monoclinic La₂CuFeO₆ in P2₁/c
functional: r2SCAN+U
magnetic moment at the Cu site: -0.87 μ_B
magnetic moment at the Fe site: 3.76 μ_B

triclinic C₂₈H₃₀MnN₄O₈ in P1̄
functional: r2SCAN+rVV10
magnetic moment at the Mn site: 4.14 μ_B